DFT results

| Crystal | Space group | System | Functional | Result |
|---|---|---|---|---|
| ordered Mg0.75Zn0.25O | Imm2, #44 | +2% [100] uniaxial strain | PBE | softest optical mode frequency at q = 0 (negative if unstable) 170.8 1/cm; orientationally averaged electronic relative permittivity ε_r,∞ 3.356; static refractive index n(0) averaged over directions 1.832 |
| ZnAl6SnN8 | Pm | - | PBE | softest optical mode frequency at q = 0 (negative if unstable) 144.7 1/cm |